DFT results

Calculations on the neutral V_Pb defect (site 3 of 3) in Pb₅HgTe₆ (C2/m, #12) (36-atom host supercell, chemical potentials taken from the elemental phases) with DFT (PBEsol) (remark: doubtful: the cell's symmetry or starting geometry may have kept it from a lower structure) yield a formation enthalpy of 1.78 eV.